Computed values

## the gas-phase reaction SiH2(NMe2)2 + NH3 → SiH(NH2)(NMe2)2 + H2
transition-state theory on r²SCAN-D4//PBE0-D3(BJ) results
remark: not checked against measurements; the barrier from the reactants' complex may be much higher
log10 of the pseudo-first-order rate constant in s⁻¹ at 100 Pa of co-reactant and 200 °C: -12.6
log10 of the pseudo-first-order rate constant in s⁻¹ at 100 Pa of co-reactant and 300 °C: -10.1
log10 of the pseudo-first-order rate constant in s⁻¹ at 100 Pa of co-reactant and 400 °C: -8.4